Calculated properties

ZrMo2IrSi4 in Pm, no. 6 by r2SCAN -> magnetic moment 0.11 μ_B/atom